amorphous InGaZnO₄ (a-InGaZnO₄), O atom (bonded to 1 Ga and 3 Zn; to 1 In, 1 Ga and 3 Zn without the defect; 2.77 Å from the defect) at an O vacancy (charge +2; the missing O was bonded to 2 In, 1 Ga and 1 Zn; nearest metals Ga at 2.2 Å, Zn at 2.4 Å, In at 2.4 Å, In at 3.0 Å and Zn at 3.4 Å) by DFT-r2SCAN (remark: such values missed their lab check; a learned potential made the glass) => nuclear quadrupole coupling constant C_Q of ¹⁷O 2.44 MHz, ηQ 0.74